a Ge dangling bond (backed by three Ge) near the interface of GeO2 on Ge(001), 1.5 Å into the Ge from interface 2, total charge -1, reaction: Ge-H + H in a bond of the channel → bare Ge + H2 | HISS (remark: one path at one site in one model; the bonds that change differ from those named; may include a change elsewhere in the stack; not checked against measurements) | energy of the initial state relative to the neutral dangling bond alone, H2 in the gas and an electron at the conduction edge of Ge: -0.39 eV | energy of the transition state relative to the neutral dangling bond alone, H2 in the gas and an electron at the conduction edge of Ge: 1.29 eV